DFT results

* PtSeS, nanosheet: DFT (PBE) highest Γ-point phonon frequency of the simulation cell 328.6 cm⁻¹
* LaNdH6 [R-3m], Ba substituting for Nd, 1 in 4: DFT (PBE) average DOS within approximately ±0.4 eV of the Fermi level 0.229 states/eV per atom, spin polarisation near the Fermi level 81.02 %, M_tot per cell 9.068 μ_B, largest on-site spin moment 2.890 μ_B
* Zn3InGaO6 [R3m], neutral vacancy on the zinc sublattice (V_{Zn}) (site 2 of 3), 33 atoms per supercell: vdW-DF-C09 (remark: doubtful: the moment doesn't fit the electron count, so bands are partly filled on this k-mesh) M_tot per cell 1.863 μ_B, largest on-site spin moment 0.340 μ_B
* ZrSnO4 [P21/c]: GW (G0W0@PBE) theoretical E_g 4.30 eV